DFT results

formula; space group; method; remark; ratio of the two largest principal plasma energies (smaller/larger)
ordered Sn0.25Ge0.75; #115; r2SCAN+rVV10; only rough, in a semimetal; 1